Simulation summary

SnS (P4/nmm), (001)-oriented surface, t_film = 23.0 Å; HISS+SOC; ionization energy 4.62 eV; vs observed: SnS (Pnma): ionisation energy 4.71 eV (single crystal, 300 K, XPS)
Zn2SeTe (Cm), (010) surface, 6.2 Å film; r2SCAN+D4; ionization energy 5.70 eV
Sn2BaCs2S4 (C2/m), (010)-oriented surface, t_film = 6.2 Å; HISS; ionization energy 4.80 eV
CoSb2O3Br2, chlorine substitutional on oxygen (Cl_O) (site 2 of 2) in a sheet, 1 in every 12 substituted; HSE (remark: not the ground state; doubtful); ionization energy 4.09 eV
Be2MgSe3 (Cc), (010)-oriented surface, t_film = 17.3 Å; HSEsol; ionization energy 6.39 eV
ordered Cd0.8Hg0.2S0.6Te0.4 (Cm), (010)-oriented surface, t_film = 8.6 Å; SCAN+rVV10; ionization energy 5.76 eV
Sn3Nb2S6Se4 (Cm), nanosheet, layer number N = 1; HSE06+D3(BJ); ionization energy 5.77 eV
AlSe (P63mc), nanosheet, layer count 2; HSE06@PBE; ionization energy 5.99 eV
SnSSe (F-43m), (001) surface, 10.6 Å film; r²SCAN; ionization energy 5.93 eV
In5Cl3I2 (C2/m), (010) surface, 7.2 Å film; HSE (remark: doubtful: the cell's symmetry or starting geometry may have kept it from a lower structure); ionization energy 5.54 eV
PdCl2, neutral Cl vacancy in a sheet, 36-atom cell; HSE; ionization energy 6.91 eV
Al2Si2O7, slab model of the (010) surface, thickness ≈ 12 Å, indices referred to the ordered cell; LDA; ionization energy 7.86 eV